First-principles data

Formula & Space group & System & Method & Remark & Result \\
\hline
wurtzite ZnO & P63mc & Li on Zn's site next to a vacancy of O, charge 0, spin 1/2, about Cs symmetry, nucleus: Zn with 3 O at 1.93 to 1.94 Å, 3.27 Å from the atom with the most spin & PBEsol on HSE06 geometries & this charge is never the stable one & eQV_zz/h (⁶⁷Zn) 43.6 MHz; spin density integrated over the atom's Voronoi cell 0.141 electrons \\
(111) face of TiN with NH filling all positions of the missing next nitrogen layer & - & C atom (in C9H21O3Ti; bonded to 3 H and C; one of 6 alike) of the adsorbed product of the step N-H* + Ti(OiPr)4 → N-Ti(OiPr)3* + iPrOH, surface concentration Γ = 1.08 nm⁻² & PBEsol ΔSCF on r2SCAN+rVV10 geometries & its lab check passed, but had no case like this; an idealized termination; the product may have lower forms; the hole is probably overscreened in this small cell & C 1s core-level binding energy (CLBE, Fermi-level reference, aligned to one measured peak) 286.15 eV \\